{"compound": "NbP (niobium phosphide)", "space_group": "P6̄m2, no. 187", "system": "(112̄0) facet, thickness t = 9.9 Å", "method": "DFT-LDA", "remark": "doubtful: it includes the strain energy of another functional's geometry", "surface energy γ [J m-2]": 2.7}
{"compound": "cobalt nickel bromide CoNiBr₄", "space_group": "C2/m, no. 12", "system": "2D sheet, 2-layer-thick film", "method": "DFT (PBE)", "net spin moment [μB/atom]": 0.8}
{"compound": "WVO4", "space_group": "Cmmm", "system": "(010) surface, 3.4 Å film", "method": "WC", "density of states within about 0.2 eV of the Fermi energy [states/eV per atom]": 0.700, "spin polarization near E_F [%]": 63.72, "maximum local spin moment [Bohr magnetons]": 2.326}
{"compound": "ordered Zr₀.₂₅Ti₀.₇₅O₂", "space_group": "I4̄2m, no. 121", "method": "r2SCAN meta-GGA", "remark": "doubtful: the cell and its end members may not have kept one structure", "ZrO₂–TiO₂ mixing energy (P42/nmc endmembers as reference) [meV atom⁻¹]": -5.192}
{"compound": "α-quartz SiO2", "space_group": "P3221", "system": "(0001) surface, 7.3 Å film", "measured": "SiO2 (amorphous): ionisation energy 9.4 eV", "method": "r2SCAN+rVV10", "IP [eV]": 8.8}
{"compound": "NiO (nickel oxide)", "space_group": "R3̄m, no. 166", "measured": "ordered moment 2 μB (rhombohedral, for Ni, neutron diffraction)", "method": "HSE06 hybrid DFT", "maximum local spin moment [Bohr magnetons]": 1.666}
{"compound": "epsilon-dititanium nitride", "system": "(001) facet, thickness t = 6.0 Å", "method": "DFT (PBE)", "electron work function [eV]": 3.2}
{"compound": "GeBiSbTe₄", "system": "B atom occupying a Ge lattice site (B_Ge) in a sheet, 1 in every 4 substituted", "method": "DFT (PBE)", "remark": "doubtful", "electron work function [eV]": 4.2}
{"compound": "Zn₆S₂Se₃Te", "space_group": "P3m1, no. 156", "system": "neutral Se on the S site (Se_S) (site 2 of 2), 36-atom simulation cell, with respect to the elemental phases", "method": "DFT (PBEsol)", "formation energy [eV]": 0.2}
{"compound": "sodium barium palladium hydride NaBaPdH₃", "space_group": "P6₃/mmc, no. 194", "method": "WC", "mean atomic volume [Å³ per atom]": 16}
{"compound": "GeSSe", "space_group": "P3m1, no. 156", "system": "2D sheet, 1 ML", "method": "r2SCAN+D3(BJ)", "remark": "doubtful", "IP [eV]": 6.3}
{"compound": "calcium palladium germanide Ca₂Pd₃Ge", "space_group": "R3̄m, no. 166", "system": "neutral Ca on the Ge site (Ca_Ge), 24-atom simulation cell, with respect to the elemental phases", "method": "DFT (PBEsol)", "formation energy [eV]": 2.6}
{"compound": "alpha-quartz germanium dioxide", "system": "(0001) facet, thickness t = 9.6 Å", "measured": "bulk GeO2 (hexagonal, quartz type, P3121): band gap 6.6 eV", "method": "HSE06 hybrid DFT", "calculated band gap [eV]": 5.1}
{"compound": "ordered Cd₀.₇₅Hg₀.₂₅S₀.₂₅Se₀.₇₅", "space_group": "R3m, no. 160", "method": "DFT (PBEsol)", "c44 [GPa]": 13.49, "ω_max(Γ) of the simulation cell [cm⁻¹]": 256.6, "Hill-averaged Poisson ratio": 0.369, "longitudinal acoustic velocity (polycrystalline average) [km s⁻¹]": 3.492, "shear sound speed (polycrystalline) [km s⁻¹]": 1.590, "elastic-constant Debye temperature T_D [K]": 177.0}
{"compound": "Mg3ZnSi4N8", "space_group": "P1", "method": "DFT (PBE)", "effective mass of electrons [m₀]": 0.35}
{"compound": "BaSi (barium monosilicide)", "system": "(100)-cut slab, thickness ~8 Å, Ca replacing the outermost Ba atoms", "method": "DFT (PBEsol)", "electron work function [eV]": 3.6}
{"compound": "tantalum niobium carbide Ta₂NbC₃", "space_group": "Immm, no. 71", "system": "(001) facet, thickness t = 9.4 Å", "method": "DFT (PBE)", "density of states within about 0.2 eV of the Fermi energy [states/eV per atom]": 0.405}
{"compound": "Pd7PtGe4Si4", "space_group": "Pm", "method": "DFT (PBEsol)", "remark": "doubtful: the k-mesh, or the interpolation on it, may be too coarse", "unit-cell edge length a [angstrom]": 5.664, "lattice parameter b [angstrom]": 3.500, "cell parameter along the c axis [angstrom]": 12.30}
{"compound": "ordered SnS₁.₅Se₀.₅", "system": "2D sheet", "method": "HSE03", "calculated maximum gap around the Fermi energy [eV]": 1.538, "calculated ε(lowest unoccupied) − ε(highest occupied) [eV]": 1.538}
{"compound": "Mg2Cd2ZnHg3Te8", "space_group": "Cm", "method": "r2SCAN meta-GGA", "formation enthalpy [eV/atom]": -0.5}
{"compound": "potassium iron arsenide KFe₂As₂", "space_group": "I4/mmm, no. 139", "method": "DFT (PBEsol)", "mean atomic volume [Å³ per atom]": 19}
{"compound": "NaScO2", "space_group": "R-3m", "system": "Hf substituting for Sc, under +4.5% of biaxial strain in the (0001) plane, 7.69% Hf", "method": "DFT (PBEsol)", "unit-cell edge length a [angstrom]": 3.292, "cell parameter along the c axis [angstrom]": 15.93, "average nearest-neighbor distance at the 6-coordinate dopant site [angstrom]": 2.132, "ΔV_atom/V_atom [%]": 0.231}
{"compound": "In₂Al₂N₃P", "space_group": "Cm, no. 8", "system": "(010) facet, thickness t = 7.0 Å", "method": "DFT (PBEsol)", "electron affinity (EA) [eV]": 4.4}
{"compound": "ordered HfS₁.₅Te₀.₅", "space_group": "P3m1, no. 156", "system": "neutral missing Te atom (V_Te), periodic cell with 24 atoms", "method": "PBE+D3(BJ)", "mean outward NN displacement Δr around the defect [angstrom]": -0.009, "maximum change in position of a host atom [angstrom]": 0.065}